Computed values

At the HSE level, Ce₂O₂Cl₅ in Cmmm, No. 65 (-2.25% (010) biaxial strain, out-of-plane dimension fixed) shows an electronic density of states near the Fermi level (within about 0.2 eV) of 0.367 states/eV per atom. At the r²SCAN level, MgIrLi₂ in I4/mmm, No. 139 (remark: doubtful) shows an electronic density of states near the Fermi level (within about 0.2 eV) of 0.459 states/eV per atom and an average v_F of 4.678 10⁵ m/s. At the LDA level, Ti₂Al₂C₃ in C2/m, No. 12 (at the lattice parameters of Hf₂Al₂C₃) shows an electronic density of states near the Fermi level (within about 0.2 eV) of 0.532 states/eV per atom. According to GGA-PBEsol, Sc6MgZnO2 in Fm-3m (-0.8% biaxial strain in the (110) plane) has an electronic density of states near the Fermi level (within about 0.2 eV) of 0.469 states/eV per atom, a strain-induced change in total energy of 1.521 meV/atom and a mean in-plane stress σ_∥ (positive = tensile) of -1.855 GPa. According to GGA-PBEsol, MgZrPd₂ in Cmmm, No. 65 ((100) plane strained biaxially by +3%) has an electronic density of states near the Fermi level (within about 0.2 eV) of 0.682 states/eV per atom, a strain-induced change in total energy of 13.13 meV/atom and a mean in-plane stress σ_∥ (positive = tensile) of 3.723 GPa. At the GGA-PBEsol level, RuCoNiSi6 in Imm2 (at 3 GPa) shows an electronic density of states near the Fermi level (within about 0.2 eV) of 0.330 states/eV per atom. According to optB88-vdW, KCaNb₂O₆ in Cmmm, No. 65 ([010]–[001] shear strain: +4.5%) has an electronic density of states near the Fermi level (within about 0.2 eV) of 0.181 states/eV per atom. At the GGA-PBEsol level, Ru₄Ni₅Pt in Amm2, No. 38 shows an electronic density of states near the Fermi level (within about 0.2 eV) of 1.418 states/eV per atom. According to BEEF-vdW, SrSc₂InGe in I4mm, No. 107 has an electronic density of states near the Fermi level (within about 0.2 eV) of 1.141 states/eV per atom. At the optB86b-vdW level, LaCu5 in F-43m shows an electronic density of states near the Fermi level (within about 0.2 eV) of 0.501 states/eV per atom. At the mBEEF level, 1T-NbSe2 in P-3m1 (+2.4% uniaxial strain along [11-20]) shows an electronic density of states near the Fermi level (within about 0.2 eV) of 0.625 states/eV per atom and an average v_F of 4.362 10⁵ m/s. According to r2SCAN+SOC, CaSr₃Pd in I4mm, No. 107 has an electronic density of states near the Fermi level (within about 0.2 eV) of 0.730 states/eV per atom.